CsSbCl6 (cesium hexachloroantimonate) (R-3) / DFT (PBE) / cell volume per atom: 34.8 Å3/atom
AgTe (Pbca) / DFT (PBE) / calculated band gap: 0.31 eV [measured: AgTe (orthorhombic, Pnma): band gap 0.73 eV]
FeCo3 (Immm) / r2SCAN meta-GGA / net magnetic moment μ: 2.15 μB/atom
NaFeS2 (I222) / r2SCAN meta-GGA / calculated band gap: 1.33 eV
SmPtGe (Imm2) / DFT (PBE) / cell volume per atom: 20.6 Å3/atom
Nb3Fe8Al9 (P4/mmm) / r2SCAN meta-GGA / net magnetic moment μ: 0.00 μB/atom
Ti3FeCo2 (P4/mmm) / r2SCAN meta-GGA / cell volume per atom: 13.3 Å3/atom
LiVPO3F4 (P1), element: Li / r2SCAN+U / calculated Eg of the Li-free host: 2.42 eV